First-principles data

r²SCAN+rVV10 run on film of SrS2 (100) (I4/mcm) on Na2S (111) (Fm-3m) finished: work of separation = 0.400 J/m², shortest distance across = 2.65 Å, interface dipole = 1.35 eV